* gaseous Mo(NtBu)2(NMe2)2: PBE0-D3(BJ) shortest Mo-N distance (centre to ligand) 1.740 Å, longest Mo-N distance (centre to ligand) 1.960 Å, intrinsic atomic orbital charge on the central Mo 1.40 e, Bader charge on the central Mo 2.31 e
* gaseous Mo(NtBu)2(OH)2⁺, doublet, cation of: bis(tert-butylimido)dihydroxomolybdenum: ωB97X-D3(BJ) shortest Mo-N distance (center to ligand) 1.727 Å, longest Mo-N distance (center to ligand) 1.754 Å, Mo-O distance (center to ligand) 1.847 Å, N-Mo-N angle 97 degrees, N-Mo-O angle 112 degrees, O-Mo-O angle 111 degrees
* gaseous Mo(Me-amd)2⁺, quartet, cation of: bis(N,N'-dimethylacetamidinato)molybdenum: ωB97X-D3(BJ) shortest Mo-N distance (center to ligand) 1.997 Å, longest Mo-N distance (center to ligand) 2.151 Å, smallest N-Mo-N angle 64 degrees, largest N-Mo-N angle 171 degrees
* gaseous Mo(NtBu)2Cl2⁻, doublet, anion of: bis(tert-butylimido)dichloromolybdenum: ωB97X-D3(BJ) shortest Mo-N distance (center to ligand) 1.735 Å, longest Mo-N distance (center to ligand) 1.755 Å, Mo-Cl distance (center to ligand) 2.390 Å, Cl-Mo-Cl angle 95 degrees, smallest Cl-Mo-N angle 111 degrees, largest Cl-Mo-N angle 113 degrees
* gaseous Mo(NtBu)(NH2), name: amido(tert-butylimido)molybdenum: ωB97X-D3(BJ) shortest Mo-N distance (center to ligand) 1.726 Å, longest Mo-N distance (center to ligand) 1.992 Å, N-Mo-N angle 142 degrees
* gaseous Mo(NtBu)(NH2)⁺, triplet, cation of: amido(tert-butylimido)molybdenum: ωB97X-D3(BJ) shortest Mo-N distance (center to ligand) 1.677 Å, longest Mo-N distance (center to ligand) 1.910 Å, N-Mo-N angle 111 degrees